Crystal	Symmetry	System	Method	Remark	Result
the gas-phase abstraction Si(CH3)4 + F → Si(CH2)(CH3)3 + HF	-	-	ωB97X-D3(BJ)	-	length of the new fluorine–hydrogen bond in the second reaction product 0.93 Å; Mayer bond order of the new F-H bond in the second product 0.97; Hirshfeld atomic charge of F in the second reaction product -0.22 e
(101)-oriented α-cristobalite SiO2 with a single-silanol surface concentration of 4.9 × 10¹⁴ cm⁻²	-	C atom (in C6H17N3Zr; bonded to 2 H, N and Zr) of the adsorbed product of the step O-Zr(NMe2)3* + O → O-Zr(NMe2)2(NMeCH2)* + OH (earlier: Zr(NMe2)4 binds at O-H and loses NMe2 as HNMe2), adsorption density 0.61 nm⁻²	PBEsol ΔSCF on r2SCAN+rVV10 geometries	not checked against measurements; the product may have lower forms; less sure, as electrons probably drifted into a level that the hole pulls down	C 1s core-level binding-energy shift relative to C bonded to 3 H and N in gaseous Zr(NMe2)4, averaged over 8 such atoms -1.16 eV
O_i near the amorphous-Al2O3/β-Ga2O3(-201) heterointerface	-	in amorphous Al2O3, 3.1 Å away from interface 1, relaxed coordination 2 × Al + 1 × O in charge state +2 and 3 × Al in charge state -2	HSE06	one site in one model; its depth differs with its charge; this method missed its lab check; includes rebonding	mass-weighted displacement ΔQ between charge states +2 and +1 8.7 amu^½ Å
a 4-atom Rh cluster on bare monoclinic ZrO2(-111)	-	lowest form found, unreacted with the surface	PBEsol	the same calculation in r2SCAN+rVV10 missed its lab check	energy per metal atom referenced to the bulk phase of the metal 2.18 eV; Eb/n relative to isolated gas-phase atoms (positive = bound) 4.50 eV; fragmentation energy, N → 2 + 2 atoms, both fragments adsorbed 1.51 eV
tetragonal Ru2Al3	I4/mmm	Mg in solid solution, chemical-potential range limited by precipitation of the pure elements or by vacancies forming spontaneously, without other compounds as competing phases	RPBE on r2SCAN geometries	the same calculation in r2SCAN missed its lab check; this route is in doubt	activation energy for Ru-vacancy-mediated diffusion at equilibrium under Ru-rich conditions, referenced to the most stable site 6.65 eV; activation energy for Al-vacancy-mediated diffusion at equilibrium under Ru-rich conditions, referenced to the most stable site 2.63 eV; activation energy for Ru-vacancy-mediated diffusion at equilibrium under Al-rich conditions, referenced to the most stable site 3.25 eV; activation energy for Al-vacancy-mediated diffusion at equilibrium under Al-rich conditions, referenced to the most stable site 4.84 eV
GeSe2 with an amorphous structure	-	reaction Ge-Se + HF → Ge-F + H-Se of one molecule with one Ge-Se bond, at a typical Ge–Se–Ge linkage of 98°, breaking bond 2.37 Å, target Ge bonded to 4 Se, leaving Se to 2 Ge	r2SCAN on r2SCAN+rVV10 geometries	not checked against measurements; a learned potential made the glass	reactant complex energy with respect to the isolated molecule and the empty glass -0.32 eV
cubic OsAl	Pm-3m	antisite mixing between the sublattices, chemical long-range order 0.00 (1 ordered, 0 random), started with aligned moments, no lattice vibrations, averaged over all directions, both spin channels combined as parallel resistors	LDA + Kubo-Greenwood on PBEsol geometries	not checked against measurements; run without spin, though such a defect may be magnetic; the lattice partly rebuilt itself on relaxing; a cell changed shape, which a film might not allow; relaxed without spin	residual resistivity ρ0 191 micro-ohm cm
orthorhombic ZrSi2	Cmcm	Zr-site Hf, chemical-potential range limited by precipitation of the pure elements or by vacancies forming spontaneously, without other compounds as competing phases	RPBE on r2SCAN geometries	not checked against measurements	solution energy of Hf under Zr-rich conditions, relative to bulk Hf 0.09 eV; solution energy of Hf under Si-rich conditions, relative to bulk Hf -1.57 eV
Si4O5N2 with an amorphous structure	-	reaction Si-O + HBr → Si-Br + H-O of one molecule with one Si-O bond, representative scissile bond of 1.64 Å, attacked Si center bearing 3 O and 1 N, departing O 2-fold coordinated by Si with a bond angle of 117°	r2SCAN+rVV10	barely checked against measurements; a learned potential made the glass; probably about 0.2 eV too low, to judge by coupled cluster on molecules	energy of the transition state with respect to the separated reactants (free molecule and glass) 2.36 eV; ETS − E(lowest state of the molecule beside the bond) 1.03 eV
amorphous InZnO_x (In/Zn = 5/1)	-	In atom (bonded to 5 O and 1 H; to 6 O without the defect; 1.97 Å from the defect) at an O vacancy holding one H (charge +1; as H on metal; the missing O was bonded to 1 In and 2 Zn; nearest metals Zn at 1.8 Å, Zn at 1.9 Å, In at 2.0 Å, In at 3.2 Å and In at 3.7 Å)	LAK on r2SCAN geometries	such values missed their lab check, which had only other elements; a learned potential made the glass	¹¹⁵In NMR quadrupolar coupling parameter C_Q -136 MHz
W-for-Si substitutional defect at the coincidence heterointerface between C54 TiSi2(001) and Si-terminated 3C-SiC(111)	-	1 solute per 0.59 nm², 3:7 surface-cell coincidence, twist 10.7°, SiC strain 1.6% and 1%, axes set so that a < b < c	RPBE	the same calculation in r2SCAN missed its lab check; an idealized interface, with no sites tried inside the SiC	effect of solute on work of separation, per solute atom, Rice-Wang (positive = cohesion-enhancing, negative = embrittling), TiSi2-side fracture surface carrying the solute 0.75 eV
amorphous InGaO_x (In/Ga = 1/5)	-	Ga atom (bonded to 4 O; to 5 O without the defect; 2.59 Å from the defect) at an O vacancy (charge 0; the missing O was bonded to 3 Ga; nearest metals Ga at 1.9 Å, Ga at 2.2 Å, Ga at 2.4 Å, Ga at 2.6 Å and Ga at 3.9 Å)	r2SCAN	not checked against measurements; a learned potential made the glass; with the core hole its sign may differ	initial-state Ga 1s core-level binding energy shift relative to the Ga average in the defect-free film -0.21 eV; Ga 1s binding energy shift without final-state effects, relative to the same atom in the absence of the defect -0.08 eV